DFT results

Compound; Space group; Case; Method; Remark; Theoretical direct gap E_g,dir [eV]
MgHgZn2Se4; P-4m2, No. 115; -4.5% isotropic strain within the (001) plane; r2SCAN50; doubtful: differences from other cells or methods may come from unequal k-meshes, smearings or other settings; 4.029